DFT results

AM05 run on Ti6RuFe, (100)-oriented film, ~11 Å thick ({110} of the parent tetragonal lattice), outermost Fe replaced by Mn finished: WF = 3.63 eV